DFT results

monoclinic Pt1 S2 Se2 Ta1 (space group No. 12)
functional: r²SCAN+D3(BJ)
mean Pt-site bond distance (CN = 6): 2.500 Å

ZrPd2PtSi4 (space group Pm)
functional: DFT-r2SCAN
mean Pt-site bond distance (CN = 6): 2.470 Å

monoclinic Pt1 Se4 Ta1 (space group No. 12)
functional: r²SCAN+rVV10
mean Pt-site bond distance (CN = 6): 2.549 Å

monoclinic Cl1 P1 Pt2 Sb2 (space group No. 4)
functional: DFT-r2SCAN
mean Pt-site bond distance (CN = 6): 2.645 Å

Pt2S2SeTe (space group Cm)
functional: r²SCAN+rVV10
mean Pt-site bond distance (CN = 6): 2.510 Å

monoclinic Hg3 Pt2 Se2 Te3 (space group No. 12)
functional: DFT-r2SCAN
mean Pt-site bond distance (CN = 6): 2.693 Å